Calculated properties

compound; symmetry; system; theory; remark; result
Ti3C2V; P63/mmc; -; rev-vdW-DF2; -; electronic DOS in a window of about ±0.4 eV centered on the Fermi energy 0.753 states/eV per atom
Al1 As2 In5 P4; P3m1, trigonal; -; DFT (r2SCAN); -; lowest zone-center optical phonon frequency (negative if imaginary) 33.18 1/cm
Ga2 S1 Se1 Te2 Zn1; P1, triclinic; -; DFT (PBEsol); -; V/N 25.8 Å3/atom
B3 N2 P1; Imm2, orthorhombic; -1% biaxial strain in the (100) plane; DFT (r2SCAN); without LO-TO splitting; highest phonon wavenumber at q = 0 (without LO–TO splitting) 1039 1/cm
Cu1 Pd2 Sn1; I4/mmm, tetragonal; -3% biaxial strain in the (010) plane; r²SCAN+SOC; -; "electronic DOS in a window of about ±0.2 eV centered on the Fermi energy 0.334 states/eV per atom; mean Fermi velocity ⟨vF⟩ 9.300 10⁵ m/s; average in-plane normal stress (+ tensile, − compressive) -3.463 GPa"
Ca1 O6 Pb1 W1; P312, trigonal; -; AM05; -; average electron effective mass 0.50 mₑ
zinc-blende SiGe; F-43m; +1.5% biaxial strain in the (111) plane; DFT (PBEsol); -; V/N 21.7 Å3/atom
S1 Sc1 Se1 Y1; Cm, monoclinic; -; r²SCAN+rVV10; -; V/N 20.7 Å3/atom
O1 Sb1 Se1; I4/mmm, tetragonal; -; DFT (r2SCAN); -; "ρ_calc 6.243 g cm⁻³; average nearest-neighbor distance 2.309 Å; a-axis lattice constant 3.880 Å; unit-cell edge length c 15.32 Å; average distance from the Sb site to its 4 nearest neighbors 2.292 Å"
Mo1 S5 Te1 V2; P3m1, trigonal; -; rVV10; -; "electronic DOS in a window of about ±0.2 eV centered on the Fermi energy 0.399 states/eV per atom; spin polarization near EF -56.29 %; maximum spin magnetic moment on a single atom 0.739 μB"
C1 Ge3; R3m, rhombohedral; -2.25% uniaxial strain along [11-20], other dimensions held; HISS; -; calculated E_gap 0.00 eV
Ag2 Ni1 O4 Pd1; P2/m, monoclinic; -1% biaxial strain in the (001) plane; DFT (r2SCAN); -; "E_strained − E_unstrained 1.434 meV per atom; average in-plane normal stress (+ tensile, − compressive) -1.844 GPa"